Calculations on (0001)-oriented wurtzite Al0.67Sc0.33N between short-circuited titanium-terminated TiN(111) electrodes (8 cation planes thick, ordered alloy with zigzag chains of the rarer cation, rock-salt TiN strained to fit the film, single domain, with 1/3 F added for each outermost cation at its top interface, polarized away from the top interface) with RPBE on r²SCAN+rVV10 geometries (remark: the same calculation in HSE06 missed its lab check; the electrode is strained by up to 5.6%; an interface reacted; a band edge is near the Fermi level in r2SCAN+rVV10, so carriers may spill into the film) yield a Schottky barrier for electrons ΦBn (P away from the contact) of 0.20 eV, an EC − EF at the interface that the polarisation points towards of 1.64 eV, a Schottky barrier for holes ΦBp (P away from the contact) of 2.76 eV and a Schottky barrier for holes ΦBp (P toward the contact) of 1.32 eV.